* zinc-blende SiC (3C, F-43m) with 3.7% In substitution on the C sublattice (1.8×10²¹ dopants/cm³), without spin-orbit coupling, periodic arrangement of neutral dopant atoms, undoped bulk r2SCAN cell dimensions: HSE06 on r2SCAN geometries (remark: not checked against measurements) computed mean energy of the second-lowest majority-spin impurity band in the gap (above the valence band edge) 2.19 eV, computed bottom of the second-lowest majority-spin impurity band in the gap (above the valence band edge) 1.71 eV, computed top of the second-lowest majority-spin impurity band in the gap (above the valence band edge) 2.50 eV, filling of the second-lowest majority-spin impurity band in the gap 89 %, share on In of the second-lowest majority-spin impurity band in the gap 29 %, weight of the second-lowest majority-spin in-gap impurity band on the atoms neighboring In 26 %
* non-crystalline SiO₂ with 4.1 surface OH groups per square nanometer, reaction O-H* + SiHCl3 → O-SiCl3* + H2, slab cell with a surface area of 1.45 nm²: ωB97M-V//r2SCAN+rVV10 (remark: r2SCAN+rVV10 missed its lab check on barriers; one patch of a glass that a learned potential made; the slab has a lower form) reaction barrier from the adsorbed state 1.40 eV, TS energy relative to separated reactants 0.72 eV
* amorphous 1:1:2 indium-gallium-zinc oxide, H atom (of a hydroxyl; nearest O at 0.983 and 2.06 Å; its O has Zn at 2.03 Å (which has 4 O), Zn at 2.11 Å (5 O), In at 2.18 Å (6 O)) at interstitial H (charge +1; as a hydroxyl; nearest metals In at 2.5 Å, Zn at 2.5 Å, Zn at 2.5 Å, Ga at 2.9 Å and In at 3.2 Å): HSE06 on r2SCAN geometries (remark: such values missed their lab check, which had only other elements; a learned potential made the glass) nuclear quadrupole coupling constant C_Q of ²H 0.246 MHz, asymmetry parameter η of the electric field gradient tensor 0.05
* AlCl₃ adsorbed on CH₃-terminated Si(111), with one CH₃ on each top Si atom, 0.87 intact molecules per nm²: HSE06-D3//r2SCAN+rVV10 (remark: not checked against measurements; counts from the monomer, though the vapour can be largely dimers) adsorption energy E_ads (negative = exothermic) -0.68 eV
* gas-phase dissociative electron attachment e⁻ + SiEtCl2 → SiCl2 + C2H5⁻: PBE0-D3(BJ)//ωB97X-D3(BJ) (remark: not checked against measurements) 0 K thermochemical threshold energy 2.39 eV
* non-crystalline Ta₂O₅ with 4.7 surface OH groups per square nanometer, reaction O-H* + HfI4 → O-HfI3* + HI, lateral cell area 1.27 nm², under 10 Pa of gas: transition-state theory on rev-vdW-DF2//r2SCAN+rVV10 (remark: not checked against measurements; one patch of a glass that a learned potential made; the slab has a lower form) E_a,des of the gaseous product at 250 °C (Arrhenius) 0.45 eV, log10(k_des/s⁻¹) of the gaseous product at 250 °C 10.8
* amorphous InGaZnO4 of low density (5.24 g/cm³), O atom (bonded to 2 In and 2 Ga at 1.91 to 2.42 Å), defect-free, quenched sample 5: HSE06 on r2SCAN geometries (remark: such values missed their lab check; a learned potential made the glass) C_Q(¹⁷O) 3.56 MHz
* MgO [Fm-3m], recoiling O atom, bonded to 6 Mg, 184-atom cell at 0 K, kicked along [0.59 -0.85 -1], 46° from pointing at a bonded neighbour, on a line that passes 0.8 Å from the Mg atom 3.5 Å ahead, one trajectory after a recoil of 35.7 eV: r2SCAN molecular dynamics excess potential energy over the defect-free crystal at t = 27.68 fs 20.29 eV, excess potential energy over the defect-free crystal at t = 42.84 fs 23.92 eV, excess potential energy over the defect-free crystal at t = 62.86 fs 27.06 eV, excess potential energy over the defect-free crystal at t = 93.24 fs 21.41 eV, excess potential energy over the defect-free crystal at t = 139.22 fs 21.59 eV, excess potential energy over the defect-free crystal at t = 211.3 fs 18.64 eV
* AlBr₂I(ads) → AlBrI(ads) + Br(ads) on Al-terminated Al₃Ti(110): harmonic transition-state theory on r2SCAN+rVV10//rev-vdW-DF2 (remark: the same calculation in rev-vdW-DF2 missed its lab check on barriers) log10 of the forward rate constant in s⁻¹ at 200 °C 11.5, log10 of the forward rate constant in s⁻¹ at 300 °C 11.7, log10 of the forward rate constant in s⁻¹ at 400 °C 11.8, log10 of the reverse rate constant in s⁻¹ at 300 °C, per site at unit coverages 11.7, log10 of the reactive uptake coefficient per gas-surface collision at T = 300 °C 0.0
* ZrO₂(1̄11) (monoclinic, hydroxylated, bridging OH at 4.5 nm⁻²), B atom (in B2H6; bonded to 4 H, and to Zr of the surface) of reacted B2H6 (rearranged), surface coverage 0.75 nm⁻²: HSE06 ΔSCF on r2SCAN+rVV10 geometries (remark: its lab check passed, but had no case like this; other products may be lower) E_B(B 1s) (adsorbate-free surface E_vac = 0, calibrated to one experimental line) 193.28 eV
* ligand exchange reaction [CdCl(H₂O)₅]⁺ + Cl⁻ → [CdCl₂(H₂O)₄] + H₂O in water: ωB97M-V/SMD//B3LYP-D4 with 12 explicit outer waters plus a DLPNO-CCSD(T) correction found without them (remark: the same calculation in ωB97M-V/SMD missed its lab check; the method's mean absolute error on like measurements is 2.3 log units) log₁₀ K_bind (25 °C) -1.4
* Ge dangling bond back-bonded to two Ge and one O near the Al₂O₃/Ge(001) interface, 0.8 Å below the upper Al₂O₃/Ge(001) interface (interface 1), in the Ge: HSE06 (remark: one site in one model; one charge is only metastable; this method failed its lab check on Si and SiC) thermodynamic transition level ε(+1/0) relative to the Ge valence band maximum -0.36 eV, trap depth below the Ge conduction band, +1/0 transition 1.02 eV, thermodynamic transition level ε(+1/0) relative to the valence band maximum of amorphous Al₂O₃ 1.92 eV, conduction band minimum of amorphous Al₂O₃ minus the (+1/0) charge transition level 3.52 eV
* Ru(0001), with a quarter layer of O in hcp hollows (2×2), surface O atom (bonded to 3 Ru, and to Si of the adsorbate; 0.2 Å above the adsorbate-free surface's top heavy atom) beside intact adsorbed Si2Cl6, coverage 0.99 per nm²: RPBE ΔSCF on r2SCAN+rVV10 geometries (remark: its lab check passed, but had no case like this; at best metastable, as a reacted form is lower) O 1s core-level binding energy relative to E_F (calibrated against one experimental peak) 530.76 eV
* hexagonal Y-Pt-In compound YPt₂In [P6₃/mmc], r²SCAN geometry: r²SCAN specific Sharvin conductance, (0001) plane 0.447 ×10¹⁵ S/m², specific Sharvin conductance, (101̄0) plane 0.596 ×10¹⁵ S/m², specific Sharvin conductance, (112̄0) plane 0.585 ×10¹⁵ S/m², specific Sharvin conductance, (101̄1) plane 0.585 ×10¹⁵ S/m²
* aqueous cleavage of the Si-O bond of Si(OH)3-OH by F⁻ with NH4⁺, 3 more waters included explicitly, 1 mol dm⁻³ etchant with its components already associated, proceeds associatively: ωB97M-V/C-PCM//B3LYP-D4 (remark: this method missed its lab check) Δ‡G at 25 °C (greatest increase from the reactants or any preceding local minimum) 45.7 kJ mol⁻¹, base-10 logarithm of the per-bond Eyring rate in s⁻¹ at 25 °C and a pre-associated etchant concentration of 1 mol L⁻¹ 4.8
* gaseous LiMe, name: methyllithium: r2SCAN-D4//ωB97X-D3(BJ) (remark: not checked against measurements; more diffuse functions might bind the anion more) AEA 0.38 eV, anion VDE 0.36 eV
* gas-phase dissociative electron attachment e⁻ + SiMe2(NCO) → SiMe2⁻ + NCO: PBE0-D3(BJ)//ωB97X-D3(BJ) (remark: not checked against measurements) 0 K thermochemical threshold energy 3.70 eV
* amorphous 3:2:1 indium-gallium-zinc oxide, O atom (bonded to 4 In; 2.64 Å from the defect) at an O vacancy holding two H (charge 0; as two H on metals; the missing O was bonded to 2 In and 1 Zn; nearest metals In at 2.0 Å, Zn at 2.3 Å, In at 2.4 Å, Ga at 2.8 Å and Ga at 3.4 Å): r²SCAN (remark: such values missed their lab check; a learned potential made the glass) C_Q(¹⁷O) 2.92 MHz, asymmetry parameter η of the electric field gradient tensor 0.38
* O vacancy near the amorphous HfO₂/amorphous InGaZnO₄ interface, 0.8 Å deep in the a-HfO₂ layer measured from interface 1, bonded to 1 Ga, 2 Hf and 1 Zn: HSE06 (remark: one site in one model) total spin magnetisation in charge state +1 1 μB, shortest Ga-Zn internuclear distance across the vacancy with the defect in charge state +1 2.87 Å, largest Hirshfeld atomic magnetic moment, on Ga, in charge state +1 0.42 μB
* unsupported 6-cation-layer (100) slab cleaved from ferroelectric o-HfO₂ (Pca21), polar axis [001], replacements of 3 O by 2 N, 1 per side per 25 Å² cell: LDA on r2SCAN+rVV10 geometries (remark: not checked against measurements) surface energy per unit area (mean of both faces, relative to the crystal and free NH3 and H2O at 0 K) 5.62 J/m², ΔE vs. bulk m-phase (P21/c) and free NH₃ and H₂O at 0 K 1526.6 meV per cation, relative energy of the parent bulk polymorph, referenced to bulk monoclinic P21/c 48.6 meV per cation, oxygen-to-nitrogen exchange reaction energy of the bare film with NH₃, evolving H₂O, per 3 O replaced by 2 N (negative when favoured) 5.853 eV, abs. face-to-face vacuum-level offset 0.01 eV
* interstitial H near the Si(001)/Si₃N₄ interface, 2.1 Å from interface 1 into the Si, q = +1: bonded to 1 Si, q = -1: bonded to 1 Si: HSE06 (remark: one site in one model; one charge is only metastable; this method missed its lab check) thermodynamic transition level ε(0/-1) relative to the Si valence band maximum 1.31 eV, trap depth below the Si conduction band, 0/-1 transition -0.19 eV, thermodynamic transition level ε(0/-1) relative to the valence band maximum of amorphous Si₃N₄ 2.83 eV, conduction band minimum of amorphous Si₃N₄ minus the (0/-1) charge transition level 1.61 eV
* the gas-phase dissociative ionization e⁻ + SiMe(NMe2)2 → SiMe(NMe2) + NMe2⁺ + 2 e⁻: CCSD(T)//ωB97X-D3(BJ) (remark: not checked against measurements; a ground state's spin is unsure; the ion is taken intact, though it has a lower isomer) 0 K thermochemical threshold energy 11.17 eV
* gaseous InF2: ωB97M-V//ωB97X-D3(BJ) multiplicity of the most stable spin state 2
* Cl atom loss from gaseous ReO₂Cl to form ReO₂: PBE0-D3(BJ)//ωB97X-D3(BJ) (remark: not checked against measurements) bond dissociation energy at 0 K 4.67 eV
* pristine InP(110) after adsorption of 6.1 HBr/nm², reaction HBr(g) → HBr(surface, split or whole), A = 1.47 nm² per surface cell: RPA@PBEsol//r2SCAN+rVV10 (remark: r2SCAN+rVV10 missed its lab check on metals; a rebuilt layer, which a real surface needn't reach) average reaction energy from zero to this coverage -1.33 eV
* diamond (carbon), B–B complex (B_C–B_C), lowest formation energy configuration for each q: DD-r2SCAN ε(0/-1) − E_v 1.38 eV, pressure coefficient of the (0/-1) transition level relative to the valence band maximum -3 meV/GPa, pressure derivative of the (0/-1) level depth below the conduction-band minimum 8 meV/GPa
* SiO₂ on polar 4H-SiC surfaces, Si atom (bonded to 4 O at 1.53 to 1.69 Å; 1.5 Å from the defect's centre; 3.7 Å into the amorphous SiO2 from the interface at the Si face (0001) of 4H-SiC) at an O dangling bond (backed by one Si) (charge -1; 3.4 Å into the amorphous SiO2 from the interface at the Si face (0001) of 4H-SiC) in a stack: r2SCAN ΔSCF on HSE06 geometries (remark: atoms' shifts narrowly missed their lab check; one small model of the interface; the frozen core made Si's shifts 12% too large in test molecules; includes this model's interface dipole) Si 2p binding energy shift with respect to the average in the interior of defect-free 4H-SiC -0.25 eV
* β-ZrF4(100) with one added ZrF4 unit, reaction Zr* + 4 F* + 4 CH4(g) → Zr(CH3)4(g) + 4 HF(g) at the added Zr atom (originally bonded to 6 F), 1.54 nm² cell: ωB97M-V//r2SCAN+rVV10 (remark: r2SCAN+rVV10 missed its lab check on which materials etch) overall energy of reaction per atom etched 11.88 eV
* V_O + 2 H near the m-HfO₂(001)/a-SiO₂ interface, distance to interface 2 = 0.5 Å, in m-HfO₂: HSE06 (remark: one site in one model; includes a wider rearrangement of the stack; a nearby site is lower; a lower state of another sort isn't counted; not checked against measurements) binding energy of 2 H relative to free atoms (positive = bound), in charge state +2 before and after 5.89 eV, binding energy (positive if bound) relative to 2 free H atoms (Fermi level at mid-gap of monoclinic HfO2) 5.89 eV
* polar orthorhombic (Pca21) ZrO2 with Al on 6.25% of the cation sites and W on 3.12% of the cation sites, stress-free, one quasi-random Zr29Al2WO64 cell: LDA mean strain-clamped static permittivity, electronic plus ionic 25.7, clamped static relative permittivity along a (long axis) 20.7, static dielectric tensor component ε_22 at constant strain 27.8, ε_33^S (static, polar axis c) 28.6
* reaction Co(iPr-amd)2* → Co(iPr-amd)* + iPr-amd* on Co(0001), iPr-amd: N,N'-diisopropylacetamidinate: optB88-vdW//rev-vdW-DF2 (remark: this method puts whole depositions too far uphill) energy of reaction with all species adsorbed separately -0.42 eV
* atomic H adsorbed on hydroxylated rutile SnO2(110), with 4.7 terminal OH and 4.7 bridging OH per nm², coverage of 0.78 nm⁻²: r2SCAN+rVV10 (remark: a self-trapped state could be lower; the gap nearly closes, so it's sensitive to the cell and method; a bond of the surface opens) shortest bond length between an H atom of the adsorbate and an O atom of the surface 0.97 Å